[HSE06] Ti6NiIn (space group Pm-3), at 1.5 gigapascals: density of states within about 0.2 eV of the Fermi level = 0.671 states/eV per atom
[WC] Al4N2AsSb (space group P3m1): density of states within about 0.2 eV of the Fermi level = 0.274 states/eV per atom
[WC] TaPd (space group P4/nmm), -2% uniaxial strain along [100]: density of states within about 0.2 eV of the Fermi level = 0.575 states/eV per atom, mean Fermi velocity = 4.346 10⁵ m/s
[PBEsol] Ba2WInO6 (space group Fm-3m) (remark: doubtful: the average over energy may be far from the value at the Fermi level itself, and can even change the other way): density of states within about 0.2 eV of the Fermi level = 0.760 states/eV per atom
[WC] Zn3GeO (space group Pm-3m): density of states within about 0.2 eV of the Fermi level = 0.323 states/eV per atom
[HSE06+D3(BJ)] WTa2S4Se2 (space group P-6m2): density of states within about 0.2 eV of the Fermi level = 0.434 states/eV per atom
[LDA] Zr2FeSi2 (space group C2/m), -1% uniaxial strain parallel to [001]: density of states within about 0.2 eV of the Fermi level = 0.553 states/eV per atom
[HSEsol] Ti4NiAg (space group P4/mmm), +2% biaxial strain in the (110) plane, other dimensions held: density of states within about 0.2 eV of the Fermi level = 0.512 states/eV per atom, energy relative to the unstrained cell = 11.49 meV/atom, mean in-plane stress, positive in tension = 5.673 GPa
[WC] LuZnSn2 (space group P4/nmm): density of states within about 0.2 eV of the Fermi level = 0.411 states/eV per atom
[OFR2] NbNi3 (space group P63/mmc): density of states within about 0.2 eV of the Fermi level = 0.562 states/eV per atom
[r2SCAN+D3(BJ)-ATM] Ba2Li6In (space group P-3m1) (remark: doubtful: the k-mesh, or the interpolation on it, may be too coarse): density of states within about 0.2 eV of the Fermi level = 0.559 states/eV per atom
[r2SCAN] Ti5Fe4Au (space group P4/mmm): density of states within about 0.2 eV of the Fermi level = 0.425 states/eV per atom, shear modulus (Hill average) = 84.20 GPa, Young's modulus (Hill average) = 219.9 GPa, elastic constant C11 = 343.6 GPa, elastic constant C12 = 93.67 GPa, elastic constant C13 = 136.5 GPa